Mo1 O4 Pb1 [I4_1md] by r2SCAN meta-GGA (remark: doubtful: the cell and its end members may not have kept one structure) → energy of mixing from PbO2 and MoO2 in the P42/mnm structure -180.6 meV/atom